r2SCAN run on Ce3BiO4 (P4/mmm) finished: enthalpy of formation = -3.2 eV/atom
r²SCAN+rVV10 run on tetragonal HgPb2Sb2 (I4/mmm) finished: enthalpy of formation = 0.1 eV/atom
r2SCAN run on hexagonal NbFeB (P-62m) finished: enthalpy of formation = -0.5 eV/atom
r²SCAN+rVV10 run on LiZr3Te6 (P-3m1) finished: enthalpy of formation = -1.1 eV/atom
r2SCAN run on cubic LaPd3Se4 (Pm-3n) finished: enthalpy of formation = -1.0 eV/atom
r2SCAN run on tetragonal Zr4GaP (P4/mcc) finished: enthalpy of formation = -0.9 eV/atom
r²SCAN+rVV10 run on Ca2GeS4 (Pnma) finished: enthalpy of formation = -1.6 eV/atom
r2SCAN run on rhombohedral Mn2FeTaO6 (R3) finished: enthalpy of formation = -2.3 eV/atom
r2SCAN run on monoclinic LaTaN3 (P21/c) finished: enthalpy of formation = -1.4 eV/atom
r2SCAN run on cristobalite-type BPO4 (I-4) finished: enthalpy of formation = -2.5 eV/atom
r2SCAN run on Zn4OTe3 (P-43m) finished: enthalpy of formation = -0.6 eV/atom
r²SCAN+rVV10 run on hexagonal AlSe (P63/mmc) finished: enthalpy of formation = -0.8 eV/atom
r2SCAN run on orthorhombic K3Hg11 (Immm) finished: enthalpy of formation = -0.2 eV/atom
r²SCAN+rVV10 run on orthorhombic RbPbAsO4 (Pnma) finished: enthalpy of formation = -1.7 eV/atom
r2SCAN run on cubic Mn2Ga3 (P4132) finished: enthalpy of formation = -0.1 eV/atom
r2SCAN run on rhombohedral Fe8Al (R-3) finished: enthalpy of formation = -0.1 eV/atom
r²SCAN+U run on O3-NaVO2 finished: enthalpy of formation = -2.3 eV/atom
r²SCAN+rVV10 run on cubic Ca6Al7O16 (I-43d) finished: enthalpy of formation = -3.3 eV/atom
r2SCAN run on orthorhombic LaScO3 (Pnma) finished: enthalpy of formation = -3.8 eV/atom
r2SCAN run on tetragonal LaOsSi3 (I4mm) finished: enthalpy of formation = -0.7 eV/atom
r2SCAN run on rhombohedral Sc6ReO12 (R-3) finished: enthalpy of formation = -3.4 eV/atom
r2SCAN run on monoclinic Ba2UN3 (C2/c) finished: enthalpy of formation = -1.2 eV/atom
r2SCAN run on hexagonal Al5C3N (P63/mmc) finished: enthalpy of formation = -0.5 eV/atom
r2SCAN run on FeSi-type RuGe finished: enthalpy of formation = -0.3 eV/atom
r2SCAN run on monoclinic Sc3Se3S (Cm) finished: enthalpy of formation = -2.0 eV/atom
r2SCAN run on tetragonal V6MoMn (P4/mmm) finished: enthalpy of formation = -0.1 eV/atom
r²SCANh run on orthorhombic BaGe2O5 (Cmce) finished: enthalpy of formation = -2.2 eV/atom
r²SCAN+U+rVV10 run on rhombohedral RbMoBr6 (R-3m) finished: enthalpy of formation = -0.9 eV/atom
r2SCAN run on rhombohedral Li8As2Te (R-3m) finished: enthalpy of formation = -0.9 eV/atom
HSE06+D3 run on trigonal ordered CdTe0.5S0.5 (P3m1) finished: enthalpy of formation = -0.6 eV/atom
HSEsol run on tetragonal BaTe3 (P-421m) finished: enthalpy of formation = -1.1 eV/atom
r2SCAN run on trigonal Ba2MgCd6 (P-3m1) finished: enthalpy of formation = -0.3 eV/atom